{"formula": "(101) surface of α-cristobalite SiO2 with 4.9 Q³ silanols/nm²", "case": "band of the symmetric C-H stretch of CH3 bonded to C (one mode per cell) at the reacting site after the step O-H* + Si(nPr)(OMe)3 → O-Si(nPr)(OMe)2* + MeOH, cell area 1.6 nm²", "xc": "DFT-PBEsol", "remark": "the product may have lower forms", "average bond length for the stretching mode [Å]": 1.105}
{"formula": "hydrogen-terminated silicon (110) with one hydrogen atom on every surface atom", "case": "band of the symmetric C-H stretch of CH3 bonded to Si (3 modes per cell) at the reacting site after the step Si-H* + SiMe3(NMe2) → Si-SiMe3* + HNMe2, cell area 1.3 nm²", "xc": "DFT-PBEsol", "remark": "the product may have lower forms", "average bond length for the stretching mode [Å]": 1.104}
{"formula": "hydroxylated m-HfO2(-111) with 2.3 terminal and 2.3 bridging OH groups per nm²", "case": "band of the symmetric C-H stretch of CH3 bonded to Si (3 modes per cell) at the reacting site after the step O-H* + SiMe3Cl → O-SiMe3* + HCl, cell area 1.3 nm²", "xc": "rev-vdW-DF2", "remark": "the product may have lower forms", "average bond length for the stretching mode [Å]": 1.104}
{"formula": "β-Si3N4(0001) with 6.0 NH2 and 6.0 NH per nm²", "case": "band of the N-H stretch of weakly hydrogen-bonded NH bonded to two Si (one mode per cell) at the reacting site after the step N-H* + MoF6 → N-MoF5* + HF, 1.5 nm² cell", "xc": "r²SCAN+rVV10", "remark": "the product may have lower forms", "average bond length for the stretching mode [Å]": 1.018, "Cartesian force constant of the bonded pair projected onto the bond axis [eV/Å²]": 39.7, "hydrogen-to-fluorine distance in the hydrogen bond [Å]": 2.25}